We ran ωB97X-D3(BJ) on TiBr4 + PH3 → Ti(PH2)Br3 + HBr (gas-phase protonolysis) and found that its activation entropy ΔS‡ at 298 K and 1 bar for the singlet pathway from isolated reactants is -132.2 J/(mol K) and its zero-point vibrational energy contribution to the enthalpy of activation from separated reactants along the singlet path is -3.5 kJ mol⁻¹. When the gas-phase reaction InH2(SiH3) → InH + SiH4 is calculated with PBE0-D3(BJ) (remark: not checked against measurements), the ΔS‡ (298 K, 1 bar), one step is -20 J/(mol K). When the gas-phase protolysis Sn(CH3)I3 + HI → SnI4 + CH4 is calculated with ωB97X-D3(BJ), the activation entropy ΔS‡ at 298 K and 1 bar for the singlet pathway from isolated reactants is -152.2 J/(mol K) and the zero-point vibrational energy contribution to the enthalpy of activation from separated reactants along the singlet path is -0.6 kJ mol⁻¹. When the homogeneous gas-phase step Cu(Me-amd) + CH3 ⟶ Cu(CH3NC(CH3)NCH2) + CH4, with Me-amd = N,N'-dimethylacetamidinate (Me-amd: N,N'-dimethylacetamidinate) is calculated with ωB97X-D3(BJ), the entropy change from separated reactants to the transition state on the doublet potential energy surface at 298 K and 1 bar is -156.3 J/(mol K) and the ΔZPVE from the separated reactants to the doublet TS is 0.9 kJ mol⁻¹. When the ligand-exchange pathway from SiH2I2 + Al(C2H5)3 to SiH2ICH2CH3 + Al(C2H5)2I in the gas phase is calculated with ωB97X-D3(BJ), the activation entropy ΔS‡ at 298 K and 1 bar for the singlet pathway from isolated reactants is -206.9 J/(mol K) and the zero-point vibrational energy contribution to the enthalpy of activation from separated reactants along the singlet path is 9.6 kJ mol⁻¹. When the vapor-phase conversion of PtF6 to Pt(N(CH3)2)F5 by protonolysis with HN(CH3)2 (byproduct HF) is calculated with ωB97X-D3(BJ) (remark: spin-contaminated), the activation entropy ΔS‡ at 298 K and 1 bar for the singlet pathway from isolated reactants is -132.8 J/(mol K) and the zero-point vibrational energy contribution to the enthalpy of activation from separated reactants along the singlet path is -9.2 kJ mol⁻¹. When the gas-phase abstraction Ru(CH2CHCHCH2)(PhEt) + F → Ru(cyclo[C(CHCH3)CHCHCHCHCH])(CH2CHCHCH2) + HF (PhEt: ethylbenzene) is calculated with ωB97X-D3(BJ), the entropy change from separated reactants to the transition state on the doublet potential energy surface at 298 K and 1 bar is -122.3 J/(mol K) and the ΔZPVE from the separated reactants to the doublet TS is -12.5 kJ mol⁻¹. We ran ωB97X-D3(BJ) on the gas-phase protolysis Ti(CH3)2Cp2 + CH3OH → Ti(CH3O)(CH3)Cp2 + CH4 and found that its activation entropy ΔS‡ at 298 K and 1 bar for the singlet pathway from isolated reactants is -187.2 J/(mol K) and its zero-point vibrational energy contribution to the enthalpy of activation from separated reactants along the singlet path is 1.0 kJ mol⁻¹. When the gas-phase reaction Ru(dmpd)2 + Si(OH)(NH2)3 → Ru(OSi(NH2)3)(dmpd) + Hdmpd (second reactant: a molecular model of a silanol on nitride; surface modeled: silicon nitride; Hdmpd: 2,4-dimethyl-1,3-pentadiene, dmpd: 2,4-dimethylpentadienyl) is calculated with ωB97X-D3(BJ), the activation entropy ΔS‡ at 298 K and 1 bar for the singlet pathway from isolated reactants is -191.2 J/(mol K) and the zero-point vibrational energy contribution to the enthalpy of activation from separated reactants along the singlet path is -9.4 kJ mol⁻¹. When the gas-phase reaction MoCp2 + SiH(OSiH3)3 → MoH(Si(OSiH3)3)Cp2 (second reactant: a molecular model of a hydride; surface modeled: silica) is calculated with ωB97X-D3(BJ), the entropy of activation at 298 K and 1 bar relative to the separated reactants on the triplet path is -203.9 J/(mol K) and the ZPE term in the triplet-channel enthalpy barrier referenced to infinitely separated reactants is 6.8 kJ mol⁻¹. When the gas-phase silylation Ni(Me-amd)2 + Si2H6 → Ni(Me-amd)(SiH3) + SiH3N(C(CH3)(NCH3))(CH3) (Me-amd: N,N'-dimethylacetamidinate) is calculated with ωB97X-D3(BJ), the entropy of activation at 298 K and 1 bar relative to the separated reactants on the triplet path is -174.1 J/(mol K) and the ZPE term in the triplet-channel enthalpy barrier referenced to infinitely separated reactants is 3.8 kJ mol⁻¹. When SiCl(CH3)3 + HI → SiClI(CH3)2 + CH4 (gas-phase protonolysis) is calculated with ωB97X-D3(BJ), the activation entropy ΔS‡ at 298 K and 1 bar for the singlet pathway from isolated reactants is -145.0 J/(mol K) and the zero-point vibrational energy contribution to the enthalpy of activation from separated reactants along the singlet path is 9.1 kJ mol⁻¹. When the vapor-phase conversion of HfCl4 to Hf((CH3)3CNH)Cl3 by protonolysis with (CH3)3CNH2 (byproduct HCl) is calculated with ωB97X-D3(BJ), the activation entropy ΔS‡ at 298 K and 1 bar for the singlet pathway from isolated reactants is -161.4 J/(mol K) and the zero-point vibrational energy contribution to the enthalpy of activation from separated reactants along the singlet path is -8.7 kJ mol⁻¹. When ReCl5 + N2H4 → Re(NH2NH)Cl4 + HCl (gas-phase protonolysis) is calculated with ωB97X-D3(BJ), the entropy of activation at 298 K and 1 bar relative to the separated reactants on the triplet path is -174.4 J/(mol K) and the ZPE term in the triplet-channel enthalpy barrier referenced to infinitely separated reactants is -6.1 kJ mol⁻¹. When the gas-phase oxidative addition Rh(Me-amd)(CO)2 + N2H4 → Rh(Me-amd)(NH2)2(CO)2 (Me-amd: N,N'-dimethylacetamidinate) is calculated with ωB97X-D3(BJ) (remark: spin-contaminated), the activation entropy ΔS‡ at 298 K and 1 bar for the singlet pathway from isolated reactants is -184.6 J/(mol K) and the zero-point vibrational energy contribution to the enthalpy of activation from separated reactants along the singlet path is -3.2 kJ mol⁻¹. When SiH2ClOH + H2O → SiH2(OH)2 + HCl (gas-phase protonolysis) is calculated with ωB97X-D3(BJ), the activation entropy ΔS‡ at 298 K and 1 bar for the singlet pathway from isolated reactants is -160.5 J/(mol K) and the zero-point vibrational energy contribution to the enthalpy of activation from separated reactants along the singlet path is 11.7 kJ mol⁻¹.